First-principles data

We ran DFT-HSE06 on InGa2AlAs4 (Pmm2) (+0.8% biaxial strain in the (100) plane) and found that its calculated direct gap E_g,dir is 1.147 eV, its strain energy is 1.425 meV per atom and its half-trace of the in-plane stress tensor (compression negative) is 1.165 GPa.